Calculated properties

Q: What does DFT-LDA give for Ti4IrRh3As4 (space group P-43m)?
A: The volume is 16 Å³/atom.

Task: estimate the GGA-PBEsol result for Mn3In2Si (space group Cmmm) (remark: without LO-TO splitting).
Answer: top optical phonon 389 cm-1

Task: estimate the HSE result for Cd2ZnSSe2 (space group Cmc21) (uniaxial strain ∥ [100]: +2.4%).
Answer: computed smallest direct gap 1.974 eV, energy relative to the unstrained cell 2.412 meV/atom and uniaxial stress, positive in tension 1.322 GPa

Q: What does HSE12s give for ZrVCu2Ge4 (space group P4mm)?
A: The volume is 15 Å³/atom.

Task: estimate the ωB97X result for HBr3 (space group P21/m).
Answer: computed smallest direct gap 7.015 eV and median energy of the optical transitions 14.25 eV

Task: estimate the r2SCAN+D3(BJ) result for YOI (space group P4/nmm).
Answer: energy of formation -3.2 eV/atom

Q: What does PBEsol+DMFT give for TiTe3 (space group P4/mmm) (-2% biaxial strain parallel to (110))?
A: The largest lasting moment of a d shell in the paramagnet is 1.989 μB and the largest instantaneous moment of a d shell is 2.265 μB.

Task: estimate the r²SCAN result for WCu6Al5 (space group Cmmm).
Answer: volume 13 Å³/atom